DFT results

Crystal; Case; Theory; Remark; Result
*CH2CCCHCHC → *CHCCCHCHC + *H over Rh(211); -; harmonic transition-state theory on r²SCAN+rVV10//rev-vdW-DF2; "the same calculation in rev-vdW-DF2 missed its lab check on barriers; the slab's lower magnetic state isn't used"; "log10 of the forward rate constant in s⁻¹ (200 °C) 7.6; log10 of the forward rate constant in s⁻¹ (300 °C) 8.6; log10 of the forward rate constant in s⁻¹ (400 °C) 9.3; log10 of the backward rate constant in s⁻¹ (300 °C, per site at unit coverages) 6.1"
4H-CSi; Al-C pair (Al_{Si}–C_{i}), 4H host, defect with charge +1 and Cs point-group symmetry; PBEsol at r²SCAN's lattice; -; bond length C-C (at the defect) 1.264 Å